{"formula": "monoclinic HfO2", "sg": "P21/c", "case": "Nb on Hf's site next to interstitial O, charge -2, spin 1/2, about C1 symmetry, nucleus: O with 3 Hf at 2.14 to 2.21 Å and 1 Nb at 2.32 Å, 2.32 Å from the atom with the most spin", "xc": "r²SCAN on HSE06 geometries", "remark": "in a test radical the isotropic part was over 25% off the all-electron value", "isotropic ¹⁷O hyperfine coupling a [MHz]": -3.85, "axial ¹⁷O hyperfine coupling b (A∥ = a + 2b) [MHz]": -2.31}
{"formula": "sapphire (aluminium oxide)", "case": "V_O–Ga_Al, charge -1, spin 1/2, about C1 symmetry, nucleus: O with 4 Al at 1.83 to 2.00 Å, 2.9 Å from the atom with the most spin", "xc": "r²SCAN on HSE06 geometries", "remark": "in a test radical the isotropic part was over 25% off the all-electron value", "isotropic ¹⁷O hyperfine coupling a [MHz]": -39.6, "axial ¹⁷O hyperfine coupling b (A∥ = a + 2b) [MHz]": -4.11}
{"formula": "monoclinic zirconium oxide", "sg": "P21/c, no. 14", "case": "N_O–N_O, charge +3, spin 1/2, on the O site with 3 Zr at a mean 2.09 Å and the O site with 3 Zr at a mean 2.09 Å, about C1 symmetry, nucleus: O with 4 Zr at 2.13 to 2.33 Å, 2.83 Å from the atom with the most spin", "xc": "PBEsol on HSE06 geometries", "isotropic ¹⁷O hyperfine coupling a [MHz]": -1.57, "axial ¹⁷O hyperfine coupling b (A∥ = a + 2b) [MHz]": -2.50, "quadrupole coupling eQVzz/h of ¹⁷O [MHz]": 0.80, "net spin on the atom (in its Voronoi cell) [electrons]": 0.018}